With DFT (PBEsol), we obtain for diffusion of the Si vacancy along the (103)[010] symmetric tilt grain boundary in C11b WSi2 (remark: not checked against measurements) a ΔE_seg (reference: same defect in bulk WSi₂, negative = segregation favored) of -1.14 eV.